{"compound": "gaseous ZnF(OH)", "system": "name: fluoro(hydroxo)zinc", "method": "PBE0-D3(BJ)//ωB97X-D3(BJ)", "remark": "not checked against measurements", "vertical ionization energy [eV]": 11.48, "adiabatic ionization energy [eV]": 11.28, "vertical electron affinity [eV]": 0.19, "adiabatic electron affinity [eV]": 0.56, "anion vertical detachment energy [eV]": 1.94}
{"compound": "CoH(PF3)4 adsorbed on the Co/Si-terminated CoSi(100) surface", "method": "r2SCAN+rVV10//rev-vdW-DF2", "remark": "the same calculation in rev-vdW-DF2 missed its lab check on binding energies; the slab's lower magnetic state isn't used", "harmonic free energy of adsorption at 10 Pa (200 °C) [eV]": 0.50, "harmonic free energy of adsorption at 10 Pa (300 °C) [eV]": 0.77, "harmonic free energy of adsorption at 10 Pa (400 °C) [eV]": 1.05}
{"compound": "low-density a-InGaZnO4 (ρ = 4.75 g/cm³)", "system": "In atom (bonded to 5 O; 3.69 Å from the defect) at interstitial H (charge +1; as a hydroxyl; nearest metals Ga at 2.4 Å, Ga at 2.6 Å, Zn at 2.7 Å, Zn at 2.9 Å and In at 3.2 Å)", "method": "HSE06 on r2SCAN geometries", "remark": "such values missed their lab check, which had only other elements; a learned potential made the glass; the sign means little, as η is near 1", "quadrupole coupling C_Q of ¹¹⁵In [MHz]": -294}
{"compound": "periclase (magnesia)", "system": "Ag incorporated on the Mg sublattice (Ag(Mg)), global-minimum configuration found for each charge state", "method": "DD-r2SCAN", "remark": "not checked against measurements", "isotropic principal value of the elastic dipole (positive if it expands the crystal) (charge -1, Fermi level at the valence band top) [eV]": 13.4}
{"compound": "clean GaN(10-10)", "system": "surface Ga atom (bonded to 3 N, and to Cl of the adsorbate; level with the adsorbate-free surface's top heavy atom) beside reacted SiH2Cl2 (split into ClH2Si (on Ga and N) and Cl (on Ga)), surface concentration Γ = 1.01 nm⁻²", "method": "HSE06 ΔSCF on r2SCAN+rVV10 geometries", "remark": "its lab check passed, but had no case like this; its calibration, in a metal, may not carry over; other products may be lower", "core-level Ga 2p3/2 binding energy (from the vacuum level of the adsorbate-free surface, calibrated to one measured line) [eV]": 1122.46}
{"compound": "one Sb interstitial in carbon-doped oxide (SiCOH) with one in four bridges being CH2", "system": "charge state 0, averaged over cells", "method": "PBEsol on r2SCAN geometries", "remark": "not checked against measurements; the glass is a bond-switching model; a lower path may be missing; an electronic state is unsure", "barrier to migrate 10 Å from its lowest site [eV]": 1.82}
{"compound": "one Li atom on a substrate-free GaS single layer with an isolated S vacancy in the uppermost S plane", "system": "adsorbed from above", "method": "r2SCAN+rVV10", "Bader charge of Li [e]": 0.92, "Hirshfeld moment of Li [μB]": 0.01, "net spin moment [μB]": 1, "shortest Li-S distance [Å]": 2.34}
{"compound": "Al(N(CH3)2)2 adsorbed on Al-terminated θ-CuAl2(001)", "method": "rev-vdW-DF2", "remark": "this method missed its lab check", "formation energy (against Al(s), CH4(g), NH3(g) and H2(g)) [eV]": 1.49}